Formula	System	Theory	Remark	Result
reaction CH2CH(CH2)O* + O* → CH2CH(CH)O* + OH* on the Ir(111) surface	-	RPBE//rev-vdW-DF2	not checked against measurements	reaction energy at infinite separation of the adsorbed species 0.71 eV
amorphous Si3N4 surface with 4.3 NH2 nm⁻² and 4.3 NH nm⁻²	reaction N-H* + HfCl4 → N-HfCl3* + HCl at a full inhibitor layer of butylamine (bound by BuNH2 → C4H11N*; 1.7 per nm²), surface cell area 1.16 nm²	optB88-vdW//r²SCAN+rVV10	not checked against measurements; its edge-sharing tetrahedra may be unusually reactive; one patch of a glass that a learned potential made; the slab has a lower form	ΔE, separated reactants → separated products -1.22 eV
Mo–N(CH3)2 bond cleavage in adsorbed Mo(N(CH3)2) on Mo(110), with both fragments staying adsorbed	-	optB88-vdW//rev-vdW-DF2	this method puts whole depositions too far uphill	reaction energy at infinite separation of the adsorbed species -0.12 eV
amorphous SiO2 with 4.1 OH/nm²	reaction O-[C5H13O2Si]* + MoF6 → O-MoF5* + [C5H13O2Si]F at a full inhibitor layer of trimethoxy(propyl)silane (bound by Si(nPr)(OMe)3 + H* → SiC5H13O2* + CH4O; 2.8 per nm²), less one molecule per cell,, surface cell area 1.45 nm²	optB88-vdW//r²SCAN+rVV10	not checked against measurements; one patch of a glass that a learned potential made; the separated products may be too high; the slab has a lower form	ΔE, separated reactants → separated products 0.15 eV